When Ge₃HfRh₃Sc₂ (Amm2) is calculated with DFT-r2SCAN, the field gradient Vzz (Sc) is -0.61 ×10²¹ V/m², the field gradient's asymmetry (Sc) is 0.11, the quadrupole coupling size (Sc) is 3.22 MHz, the highest NQR line (Sc) is 0.690 MHz, the field gradient Vzz (Hf) is 2.79 ×10²¹ V/m² and the field gradient's asymmetry (Hf) is 0.47. When Nd₂S₂Te (P-3m1) is calculated with DFT-HSE06 (remark: 4f levels left out), the theoretical band gap is 2.37 eV. When IrLiO₆Pr₂ (P2₁/c) is calculated with DFT-r2SCAN, the mean Bader basin volume (Li) is 2.9 Å³, the mean Bader basin volume (Pr) is 16.5 Å³, the mean Bader basin volume (Ir) is 10.9 Å³ and the mean Bader basin volume (O) is 12.5 Å³. We ran r2SCAN+U shifted to the HSE06 gap on Na2GaVF8 (Cmmm) and found that its refractive index at long wavelengths is 1.43, its electronic permittivity is 2.04, its refractive index at 589 nm is 1.44, its birefringence at long wavelengths is 0.062, its birefringence at 589 nm is 0.066 and its Abbe number is 78. We ran DFT-r2SCAN on BeN₃NpSr (P2₁/m) and found that its electron effective mass is 1.90 m_e. When AlRu₃Sc₂ (P6₃/mmc) is calculated with DFT-r2SCAN, the colour CIELAB (L*) is 82, the colour CIELAB (a*) is 0.00, the colour CIELAB (b*) is -1 and the colour CIELAB (C*) is 1. We ran r2SCAN+rVV10 on SSeTeZr (P2₁/m) and found that its reflectance (450 nm) is 41 %, its reflectance (550 nm) is 41 %, its reflectance (633 nm) is 42 % and its reflectance (650 nm) is 42 %. We ran DFT-r2SCAN on CaLa₄Sn₁₅ (P4/mmm) and found that its mean interband ε2 from 800 to 2500 nm is 50. When AuC₂Ta₃ (P6₃/mmc) is calculated with DFT-r2SCAN, the resistivity times mean free path along worst axis is 20.6 ×10⁻¹⁶ Ω m². We ran DFT-r2SCAN on Fe₂NbNi₉ (P4/mmm) and found that its resistivity times mean free path along worst axis is 168 ×10⁻¹⁶ Ω m². We ran DFT-r2SCAN on MoRh3Pt12 (P4/mmm) and found that its states at the Fermi level per eV per atom of its element (Mo 4d) is 1.36, its states at the Fermi level per eV per atom of its element (Rh 4d) is 1.98 and its states at the Fermi level per eV per atom of its element (Pt 5d) is 1.15. We ran DFT-r2SCAN on AuCSc₂Y (P4/mmm) and found that its nearest neighbours (Sc–C) is 2.22 Å, its nearest neighbours (Y–C) is 2.47 Å and its nearest neighbours (Y–Au) is 3.14 Å. We ran r2SCAN+U on Mg4FeO5 (P-1) and found that its elastic constant (C24) is 5.5 GPa, its elastic constant (C25) is 3.0 GPa, its elastic constant (C26) is -1.3 GPa, its elastic constant (C34) is 17.5 GPa, its elastic constant (C35) is -2.4 GPa and its elastic constant (C36) is -4.5 GPa. When Co2Rh5Ir2 (C2/m) is calculated with DFT-r2SCAN, the electrons per atom (filled shells, Co 3d) is 7.6, the band centre from the Fermi level (filled shells, Co 3d) is -2.79 eV, the electrons per atom (filled shells, Rh 4d) is 8.2, the band centre from the Fermi level (filled shells, Rh 4d) is -3.15 eV, the electrons per atom (filled shells, Ir 5d) is 7.9 and the band centre from the Fermi level (filled shells, Ir 5d) is -3.71 eV. When BaC8 (P6/mmm) is calculated with DFT-r2SCAN, the unscreened plasma energy of free electrons is 4.71 eV, the least unscreened plasma energy over polarisations is 1.61 eV, the lowest plasmon is 3.24 eV, the width of clear window above plasmon is 0.39 eV, the plasmonic quality −ε1/ε2 at 633 nm is 1.7 and the sunlight absorbed by an opaque piece is 38 %. We ran DFT-r2SCAN on InPd₄TiZn₂ (P4/mmm) and found that its reflectance (450 nm) is 50 %, its reflectance (550 nm) is 56 %, its reflectance (633 nm) is 54 % and its reflectance (650 nm) is 53 %. We ran r2SCAN+rVV10 on As₂MgS₄ (C2/m) and found that its elastic constant (C11) is 39.9 GPa, its elastic constant (C12) is 22.1 GPa, its elastic constant (C13) is 12.9 GPa, its elastic constant (C22) is 117 GPa, its elastic constant (C23) is 15.4 GPa and its elastic constant (C33) is 28.4 GPa. We ran DFT-r2SCAN on Fe₄HfTi (P-3m1) and found that its mean Bader basin volume (Hf) is 14.2 Å³, its mean Bader basin volume (Ti) is 11.2 Å³ and its mean Bader basin volume (Fe) is 14.5 Å³. We ran DFT-r2SCAN on La2Co3Al9 (C2/c) and found that its volume is 16.6 Å³/atom. When WRu2Ir (Amm2) is calculated with DFT-r2SCAN, the absorption of a small sphere in water (400 to 700 nm) is 5.9 μm²/μm³ and the absorption of a small sphere in water (700 to 1350 nm) is 3.3 μm²/μm³. When Ag₂CuGaZn (Imm2) is calculated with DFT-r2SCAN, the states at the Fermi level per eV per atom of its element (Cu 3d) is 0.091, the states at the Fermi level per eV per atom of its element (Ag 4d) is 0.048, the states at the Fermi level per eV per atom of its element (Zn 3d) is 0.006, the states at the Fermi level per eV per atom of its element (Ga 4s) is 0.069 and the states at the Fermi level per eV per atom of its element (Ga 4p) is 0.42. We ran r2SCAN+rVV10 on AsLa₄STe₂ (P2/m) and found that its states at the Fermi level is 0.44 per eV per atom. We ran r2SCAN+rVV10 on La4TeSeS2 (P2/m) and found that its elastic constant (C11) is 123 GPa, its elastic constant (C12) is 42.9 GPa, its elastic constant (C13) is 58.8 GPa, its elastic constant (C22) is 123 GPa, its elastic constant (C23) is 58.8 GPa and its elastic constant (C33) is 108 GPa. We ran DFT-r2SCAN on wurtzite-stannite Cu₂GeMnSe₄ and found that its mean Bader basin volume (Cu) is 15.3 Å³, its mean Bader basin volume (Mn) is 15.4 Å³, its mean Bader basin volume (Ge) is 16.3 Å³ and its mean Bader basin volume (Se) is 29.1 Å³.